Calculated properties

When benzotriazole adsorbed on 4H-SiC(0001), with one OH on each top Si atom (associative (non-dissociative) adsorption at 1.02 nm⁻²) is calculated with r2SCAN+rVV10 in VASP (remark: not checked against measurements; an idealized termination), the E_ads (negative for stable adsorption) is -0.75 eV. When Si-terminated PtSi(011) slab (axes b < a < c) carrying adsorbed SiFI3 is calculated with rev-vdW-DF2 (remark: this method missed its lab check; a pose with a barely broken bond is lower; some starts fell apart, so it may be short-lived), the adsorption energy (negative values indicate binding) is -0.64 eV and the formation energy ΔE_f with respect to gaseous HF, SiH4, HI and H2 is -3.80 eV.